Computed values

DFT-LDA predicts that BiSbSSe2 in Pm (remark: doubtful: the gap is so narrow that the bands may be inverted) has a hole mass (harmonic mean over directions) of 0.186 m_e.